Simulation summary

Calculations on a two-dimensional (2D) nanosheet of HgGeBr5Cl with LAK (remark: doubtful) yield an ionisation energy of 7.24 eV.

Calculations on K2LiVS4 [Fddd] (+2% biaxial strain in the (001) plane) with PET-MAD-S 1.6 (machine-learned potential) yield an energy relative to the unstrained structure of 2.314 meV atom⁻¹ and a ⟨σ_∥⟩ (tension positive) of 0.691 GPa.

With GLLB-SC, we obtain for Cd3Hg3Be5ZnS12 [P31m] (-4.5% biaxial strain in the (0001) plane, other dimensions held) an electron band mass of 0.23 m0.

With PBE+U, we obtain for tetragonal Cu2FCl [P4/mmm] a calculated bandgap energy of 1.25 eV.

With PBE, we obtain for CoGa2 [P4/mmm] a volume per atom of 14.7 Å³ per atom.

With PBE, we obtain for trigonal Cd2SSe [P3m1] (remark: doubtful) a low-frequency dielectric constant of 11.0.

Calculations on tetragonal In2AlP3 [I-4m2] (cell parameters taken from In2AlAs3) with PBEsol yield a K_0 of 43 GPa.

With PBEsol, we obtain for TiNb2CN2 [I4mm] a density of states N(E) averaged over approximately E_F ± 0.2 eV of 0.411 states/eV per atom.